rhombohedral KNbO3 (space group R3m), +2% biaxial strain in the (0001) plane
functional: GGA-PBE
remark: doubtful
hole mass (harmonic mean over directions): 1.774 m_e